Computed values

C₉H₁₃ClO₄ in P2₁, No. 4 by r²SCAN+rVV10 => Cl 3p orbital occupancy per atom 5.2, occupied Cl 3p band centre relative to the VBM -1.82 eV
NiCaAs in P6̄m2, No. 187 by r2SCAN => Ni 3d orbital occupancy per atom 9.0, occupied Ni 3d band center relative to the Fermi level -1.59 eV, As 4s orbital occupancy per atom 1.7, occupied As 4s band center relative to the Fermi level -11.21 eV, As 4p orbital occupancy per atom 4.4, occupied As 4p band center relative to the Fermi level -3.22 eV
Mo₂N (dimolybdenum nitride) in Pmmn, No. 59 by r2SCAN => Mo 4d orbital occupancy per atom 4.8, occupied Mo 4d band center relative to the Fermi level -3.23 eV, N 2p orbital occupancy per atom 4.0, occupied N 2p band center relative to the Fermi level -6.34 eV
Pd₇Zr in I4/mmm, No. 139 by r2SCAN => Zr 4d orbital occupancy per atom 2.7, occupied Zr 4d band center relative to the Fermi level -3.16 eV, Pd 4d orbital occupancy per atom 9.3, occupied Pd 4d band center relative to the Fermi level -2.64 eV